DFT results

V3CrAl5 (Imm2) | DFT (PBEsol) | mean nearest-neighbour (NN) distance of chromium for a coordination number of 12: 2.681 Å
Y₃Sc₂ (No. 15), (001)-oriented surface, 8.3 Å thin film | r2SCAN meta-GGA | work function φ: 3.16 eV
Ca₂Pd₂Zn (No. 12) | DFT (PBEsol) | density of states within about 0.4 eV of the Fermi energy: 0.403 states/eV per atom
Au4Cu4Ge (I4/mmm) | PET-MAD-S 1.6 (machine-learned potential) | arithmetic mean of the Voigt and Reuss shear moduli: 20.10 GPa | Young's modulus (Voigt–Reuss–Hill average): 57.22 GPa | elastic stiffness coefficient c11: 143.1 GPa | elastic stiffness coefficient c12: 107.9 GPa | elastic stiffness coefficient c13: 121.0 GPa | elastic stiffness coefficient c33: 138.6 GPa